DFT results

ScCoAs2 (P4/nmm) by r²SCAN -> states at the Fermi level per eV per atom of its element (Sc 3d) 0.62, states at the Fermi level per eV per atom of its element (Co 3d) 0.85, states at the Fermi level per eV per atom of its element (As 4s) 0.026, states at the Fermi level per eV per atom of its element (As 4p) 0.29
Sr2PtRuO6 (C2/m) by r²SCAN -> net moment 0.20 μB/atom
Y3PtAl3Ge2 (P-62m) by r²SCAN -> nearest neighbours (Pt–Al) 2.66 Å, nearest neighbours (Al–Ge) 2.75 Å, nearest neighbours (Y–Pt) 2.89 Å
Tl2CuPu3O12 (C2/m) by r2SCAN shifted to the HSE06 gap -> refractive index at 589 nm (nearly perpendicular to the ab plane) 2.48, refractive index at 589 nm (along b) 2.53, refractive index at 589 nm (at 10° from a) 2.77
RbNaPbF6 (P312) by r²SCAN -> calculated least direct gap 4.59 eV, calculated band gap with spin-orbit coupling 4.58 eV
Y3CuS2 (Immm) by r²SCAN -> states at the Fermi level 0.70 per eV per atom
MgCrF4 (C2/c) by r2SCAN+U -> effective density of valence states at 300 K 1.1e+21 per cm³, distance to the next valence band of its spin 0.00 eV
β-magnesium molybdate by r²SCAN -> electron mass (along b) 3.8 m_e, electron mass (at 35° from c) 3.8 m_e, electron mass (at 35° from the normal to the bc plane) 9.3 m_e
Y2RhB6 (Pbam) by r²SCAN -> mean Bader charge (Y) 1.73 e, mean Bader charge (Rh) -0.21 e, mean Bader charge (B) -0.54 e
α-potassium hydrogen difluoride by HSE -> calculated least direct gap 9.40 eV, calculated band gap with spin-orbit coupling 9.40 eV
VCrMn (I4mm) by r²SCAN -> resistivity times mean free path along worst axis 43.4 ×10⁻¹⁶ Ω m²
RhPd2Zn3 (P4/mmm) by r²SCAN -> resistivity times mean free path along worst axis 18.4 ×10⁻¹⁶ Ω m²
La2PdAgAs2O2 (P-4m2) by r²SCAN -> mean Bader basin volume (La) 19.9 Å³, mean Bader basin volume (Pd) 19.5 Å³, mean Bader basin volume (Ag) 18.3 Å³, mean Bader basin volume (As) 24.1 Å³, mean Bader basin volume (O) 13.6 Å³
Sc3Zr2Bi3 (P63/mcm) by r²SCAN -> volume 24.2 Å³/atom
SrUBr6 (C2/c) by r2SCAN+rVV10 -> magnetisation 0.077 T
InZrS2 (R3m) by r²SCAN -> plasma frequency 3.65 eV, rms Fermi velocity 4.83 ×10⁵ m/s, resistivity times mean free path 19.4 ×10⁻¹⁶ Ω m², lowest plasma frequency 1.68 eV, highest plasma frequency 4.31 eV, resistivity times mean free path along best axis 14.0 ×10⁻¹⁶ Ω m²